Computed values

tetragonal copper dialuminide (space group No. 140), 0.2 at.% excess Cu | r2SCAN + dilute-defect thermodynamics (remark: this method missed its lab check on diffusion in compounds; a lower path may exist) | effective activation energy at 300 °C of diffusion by the Cu antisite-vacancy pair, formation plus migration (along c): 1.59 eV